Calculated properties

According to HSE06-D3(BJ)//r2SCAN+rVV10, the reaction HfCl4 → HfCl3* + Cl* (dissociative adsorption) on bare p(2×2) reconstruction of Si(100), dimers buckled (1.18 nm² cell) (remark: not checked against measurements; a more strongly bound state lies off this path) has a binding energy before reaction (negative if bound) of -1.50 eV.
At the rev-vdW-DF2//r2SCAN+rVV10 level, the etch step (*O)3Si(OH) + HF(g) → (*O)2SiF(OH) + *OH (HF breaking the Si-O back bond) on a-SiO$_2$ with a free-OH surface coverage of 1.4 groups/nm² (at the Si that starts bonded to O at 1.62, O at 1.63, O at 1.65 and O at 1.66 Å, whose 1.66 Å bond breaks, 1.45 nm² cell) (remark: not checked against measurements; one patch of a glass that a learned potential made; one site of one small amorphous model; the surface is metastable, as it has a lower form) shows a binding energy of the reactant to the surface (negative if bound) of -0.43 eV.
At the RPBE//r2SCAN+rVV10 level, the ligand transfer F* + In(CH3)3 → CH3* + InF(CH3)2, which hands CH3 to a top Si atom (originally bonded to 3 N and 1 F) on (0001)-oriented β-Si$_3$N$_4$ with a mixed surface termination of F (6.0 per nm²) and NH (6.0 per nm²) (1.50 nm² cell) (remark: not checked against measurements) shows an initial-state adsorption energy E$_{ads}$ (negative values indicate binding) of 0.20 eV, a reaction energy from the separated reactants to the separated products of 0.44 eV, a ΔE$_{rxn}$ (separated reactants → adsorbed products, before desorption) of 0.56 eV and an energy change on desorption of the gaseous product of -0.12 eV.
At the HSE06-D3(BJ)//r2SCAN+rVV10 level, the reaction H2O(g) → OH* + H* (dissociative adsorption) at the two atoms of one dimer (bare Si and bare Si) on otherwise H-covered 3C-SiC(001)-2×1 (1.52 nm² cell) (remark: not checked against measurements) shows a binding energy before reaction (negative if bound) of -1.30 eV and an overall reaction energy, from the separated reactants to the product of -3.98 eV.
According to RPBE//r2SCAN+rVV10, the etch step HBr(g) → Br (on 1 Zr) + H (on 1 O) (HBr splitting its H-Br bond, starting over Zr and O) on hydroxylated m-ZrO$_2$(-111), 2.3 terminal OH, 2.3 bridging OH and 2.3 H$_2$O nm⁻² (1.33 nm² cell) (remark: not checked against measurements) has a binding energy of the reactant to the surface (negative if bound) of 0.14 eV, an energy of the product state with respect to the non-interacting reactants of -0.76 eV and a ΔE of the same dissociation, separated reactants to lowest-energy product found, bonding not necessarily as in the equation of -0.82 eV.
According to HSE06-D3(BJ)//r2SCAN+rVV10, the etch step (*Ge)(*GeF)GeF2 + HF(g) → (*GeF)GeF3 + *GeH (HF breaking the Ge-Ge back bond; once the site has reacted with 1 F2) on F-terminated Ge(110) (one F per surface Ge atom) (1.36 nm² cell) (remark: not checked against measurements) has a binding energy of the reactant to the surface (negative if bound) of -0.33 eV, an energy of the product state with respect to the non-interacting reactants of -0.21 eV and a ΔE$_r$ for the best of the sites examined (separated reactants to product) of -0.52 eV.
At the rev-vdW-DF2//r2SCAN+rVV10 level, the etch step *GaBr + Br2(g) → *GaBr-Br + Br (on 1 As), where Br is shared with Ga (Br2 splitting its Br-Br bond; once the site has reacted with 1 Br2) on GaAs(110) (clean surface) (1.35 nm² cell) (remark: not checked against measurements) shows a binding energy of the reactant to the surface (negative if bound) of -0.87 eV and an energy of the product state with respect to the non-interacting reactants of -1.70 eV.